[PBEsol] LiGeBiSe₃ (P3m1, #156): formation energy = -0.55 eV/atom
[HSE06] NiAgIn₄ (P4/mmm, #123) (remark: doubtful: it includes the strain energy of another functional's geometry): formation energy = -0.12 eV/atom
[LDA] ordered GaP₀.₇₅As₀.₂₅ (R3m, #160): formation energy = -0.38 eV/atom
[PBEsol] CuZn₂AlTe₄ (Aem2, #39): formation energy = -0.34 eV/atom
[PET-OMat-S (machine-learned potential)] TaFeN₄ (P2₁2₁2, #18): formation energy = -0.12 eV/atom
[TPSS] Ba₂InSbO₆ (P4/mmm, #123) (remark: doubtful: it includes the strain energy of another functional's geometry): formation energy = -2.18 eV/atom
[r2SCAN] Y₃ZrRh₄ (P4/mmm, #123): formation energy = -0.89 eV/atom
[N12] Be2SnSiPAs3 (P1) (remark: doubtful: it includes the strain energy of another functional's geometry): formation energy = -0.17 eV/atom
[MACE-MPA-0+D3(BJ) (machine-learned potential)] C₃H₃BrN₂O₃ (P2₁/m, #11): formation energy = -0.27 eV/atom
[r2SCAN] Ti2Hf2O7 (C2/m): formation energy = -3.34 eV/atom
[MS-B86bl] Cu₈Si (I4/mmm, #139) (remark: doubtful: it includes the strain energy of another functional's geometry): formation energy = -0.04 eV/atom
[PET-OMat-S (machine-learned potential)] Mo₅Al₂C₃ (R3̄m, #166): formation energy = -0.15 eV/atom